Simulation summary

According to PBE, monoclinic InBNSb (Cm) has an average volume per atom of 20 Å3/atom.

At the PBE level, orthorhombic NbHfSi$_2$ (Pmmn) (remark: doubtful: it includes the strain energy of another functional's geometry) shows a heat of formation of -0.4 eV/atom.

At the LAK level, hexagonal ZrN (P$\bar{6}$m2) shows a heat of formation of -1.4 eV/atom. When ZrN (Fm-3m) is measured, the formation enthalpy is -87 kcal/mol (298 K).

At the PBE+D3(BJ) level, orthorhombic Sn$_7$ZnO$_8$ (Pmm2) shows a calculated bandgap of 0.6 eV.

According to GW (G0W0 from LDA), cubic ZnO (F$\bar{4}$3m) has a calculated bandgap of 2.0 eV. In the lab, it shows a band gap of 3.27 eV (zinc blende).

At the PBEsol level, trigonal VMoN$_2$ (P$\bar{3}$m1) shows a DOS within ~0.2 eV of E$_F$ of 0.468 states/eV per atom and a Fermi velocity averaged over the Fermi surface of 4.999 10⁵ m/s.

According to r²SCAN+rVV10, trigonal PbSiC$_2$ (P3m1) ((10$\bar{1}$0)-plane biaxial strain: -1.5%) has an average volume per atom of 14 Å3/atom.

According to HSE06@PBE, MgCdWGeO6 (R3) has a calculated direct band gap of 2.972 eV.